First-principles data

At the r²SCAN+rVV10 level, the etch step *In + *OH + HF(g) → *In-F + H2O(g) (HF turning OH into H2O; once the site has reacted with 1 HF) on bare (111) surface of cubic bixbyite In<sub>2</sub>O<sub>3</sub> (cell area 1.78 nm²) (remark: not checked against measurements) shows a binding energy of the reactant to the surface (negative if bound) of -1.21 eV, a ΔE<sub>rxn</sub> with reactants and products at infinite separation of -0.17 eV, a relative energy of the adsorbed product state (separated reactants = 0) of -0.59 eV and a desorption energy E<sub>des</sub> of the volatile product of 0.42 eV. According to RPBE//rev-vdW-DF2, the reaction Ru(CH2CHCH2)2(cod)* → Ru(CH2CHCH2)(CH2CHCH)(cod)* + H* on Ru(0001) precovered with 10.1 H per nm² (1.59 nm² cell, cod: 1,5-cyclooctadiene) (remark: the search may have missed a lower arrangement of the layer; the barrier may be too low, as DFT didn't follow the whole path) has a TS energy shift, covered minus clean surface, gas-referenced of 0.61 eV. According to PBEsol on r²SCAN geometries, vacancy-mediated migration of Ru in rhodium aluminide [Pm-3m] (from substitutional Ru on the Al sublattice plus an Al vacancy, the most stable pair having Ru on an Rh site) (remark: the same calculation in r2SCAN missed its lab check; an upper bound) has an activation energy for diffusion with a frozen-in vacancy concentration of 2.05 eV. According to HISS, a pair made of a vacancy on the Al sublattice and a substitutional Ca impurity at the Al site in aluminum nitride (net magnetization 0 μB (q = 0), 1 μB (q = -1)) (remark: a lower electronic state was found; such values missed their lab check) has a reorganisation energy λ for q = 0, starting at the q = -1 equilibrium geometry of 1.26 eV, a mean number of phonons emitted (Huang–Rhys factor) on relaxing in charge state 0 from the charge -1 geometry of 18, an effective phonon frequency ħΩ for charge state 0 in the 0/-1 configuration coordinate diagram of 65 meV, a reorganisation energy λ for q = -1, starting at the q = 0 equilibrium geometry of 1.25 eV, a mean number of phonons emitted (Huang–Rhys factor) on relaxing in charge state -1 from the charge 0 geometry of 19 and an effective phonon frequency ħΩ for charge state -1 in the 0/-1 configuration coordinate diagram of 60 meV. According to RPBE on r²SCAN+rVV10 geometries, a shorted FeCAP made of (001)-oriented Pca21 HfO<sub>2</sub> and (111)-oriented, titanium-terminated TiN electrodes (8 cation planes thick, rock-salt TiN strained to fit the film, abrupt single-domain model, polarization counted from cubic fluorite, with 1/2 O added and 1/2 H added for each outermost cation at its top interface, at the top electrode) (remark: the same calculation in r2SCAN+rVV10 missed its lab check; includes any change in the interface's bonding) has a switching-induced shift of the electron injection barrier (P away from minus toward the electrode) of -0.05 eV. According to r²SCAN ΔSCF on HSE06 geometries, an O atom (bonded to 2 Si at 1.63 Å with an angle of 128°; 1.5 Å from the defect's centre; 1.8 Å into the amorphous SiO2 from the interface) at a regular Si-Si bond with added 2 F (charge 0; 1.1 Å into the amorphous SiO2 from the interface) in a stack of SiO<sub>2</sub> film on the Si(001) substrate (remark: atoms' shifts narrowly missed their lab check; one small model of the interface; atoms move off their sites) has an O 1s core-level shift relative to the same atom in the defect-free structure of 0.15 eV. According to r²SCAN+rVV10, the reaction O-H* + O-Y(OH)2* → (O)2Y(OH)* + H2O (condensation; following O-H* + YCp3 → O-Y(C5H5)2* + CpH and then O-Y(C5H5)2* + H2O → O-Y(C5H5)(OH)* + CpH and then O-Y(C5H5)(OH)* + H2O → O-Y(OH)2* + CpH; the grafted Y is bonded to one O and two OH of the surface) on hydroxylated α-Al<sub>2</sub>O<sub>3</sub>(0001) surface with 15.3 nm⁻² of bridging OH (cell area 1.37 nm²) has a saddle-point distance R(H···O) of the bond formed in the reaction of 1.13 angstrom, a saddle-point distance R(O···H) of the bond broken in the reaction of 1.34 angstrom, a saddle-point distance R(Y···O) of the bond broken in the reaction of 2.33 angstrom and a lower bound on the imaginary frequency of the transition state of 322 cm-1. At the r²SCAN+rVV10 level, the reaction Hf(OH)3* + F* + H2O(g) → Hf(OH)4* + HF(g) at a top Hf atom (originally bonded to 6 F; already out on the surface, 6.3 Å from its lattice site) on F-terminated m-HfO<sub>2</sub>(-111) (18.3 F nm⁻²) (after surface restructuring, in a cell of 1.31 nm²) (remark: not checked against measurements; a state is an ion pair, not a neutral adsorbed molecule; a state may be metastable; includes a rearrangement of the surface; the surface has many rebuilt forms, and lower ones may exist; the surface is metastable, as it has a lower form) shows an energy of reaction for ligand uptake of 0.20 eV.